Computed values

r²SCAN with semicore states predicts that a Ga atom (bonded to 4 O at 1.81 to 1.86 Å) in low-density a-InGaZnO4 model with ρ = 5.24 g·cm⁻³ (melt-quench model no. 4, without defects) (remark: such values missed their lab check; a learned potential made the glass) has a quadrupole coupling C_Q of ⁷¹Ga of 17.4 MHz. r²SCAN predicts that a Ga atom (bonded to 5 O at 1.83 to 2.18 Å) in a-GaZnO (Ga:Zn = 5:1) (melt-quench model no. 1, without defects) (remark: such values missed their lab check; a learned potential made the glass) has a quadrupole coupling C_Q of ⁷¹Ga of 23.1 MHz and a field-gradient asymmetry η of 0.83.